When diffusion of the interstitial B along the Σ5 (210)[001] symmetric tilt grain boundary in fluorite NiSi2 is calculated with r2SCAN (remark: not checked against measurements; some host atoms leave their sites in the lowest form), the segregation energy from the same defect in bulk NiSi2 (negative if bound) is -3.56 eV.